Calculated properties

| crystal | symmetry | case | theory | wire-grid extinction ratio at 365 nm [dB] | wire-grid transmittance at 365 nm [%] |
|---|---|---|---|---|---|
| tetragonal LaRuSi₃ (lanthanum ruthenium silicide) | No. 107 | gap: HSE06, wavelength: 365, period: 100, width: 30, height: 150 | Meep, on PBEsol | 29.6 | 65 |